{"formula": "cubic TiTaNbCo", "sg": "F-43m, #216", "xc": "LDA", "mean atomic volume [Å³/atom]": 14.6}
{"formula": "FeB-type ZrGe", "xc": "optB86b-vdW", "mean atomic volume [Å³/atom]": 18.9}
{"formula": "rhombohedral Cd6S5Se", "sg": "R3m, #160", "case": "at 0.5 GPa", "xc": "PBEsol", "mean atomic volume [Å³/atom]": 25.2}
{"formula": "monoclinic Ni3AgSb2Bi", "sg": "Cm, #8", "case": "-1.5% uniaxial strain along [001]", "xc": "PET-MAD-S 1.6 (machine-learned potential)", "mean atomic volume [Å³/atom]": 18.2}